DFT results

## ScAl (space group #221), gold impurity atoms dissolved, chemical-potential range limited by precipitation of the pure elements or by vacancies forming spontaneously, without other compounds as competing phases
RPBE on r2SCAN geometries results
remark: the same calculation in r2SCAN missed its lab check; this route is in doubt
Sc-rich equilibrium activation enthalpy of diffusion via V_Sc, with its most stable site as the zero of energy: 3.59 eV
equilibrium activation energy for diffusion by the Al vacancy mechanism, relative to its most stable site (Sc-rich limit): 2.65 eV
equilibrium activation energy for diffusion by the Sc vacancy mechanism, relative to its most stable site (Al-rich limit): 1.14 eV
Al-rich equilibrium activation enthalpy of diffusion via V_Al, with its most stable site as the zero of energy: 3.66 eV